{"formula": "Ca3Ta4O12", "sg": "#229", "xc": "DFT (r2SCAN)", "total magnetic moment per atom [μB per atom]": 0.0}
{"formula": "Li3BiS3", "sg": "#148", "xc": "hybrid DFT (HSE06)", "total magnetic moment per atom [μB per atom]": 0.0}